hexagonal TaNb2AlB8 (P6/mmm) / HSE03 / density of states within about 0.4 eV of the Fermi level: 0.223 states/eV per atom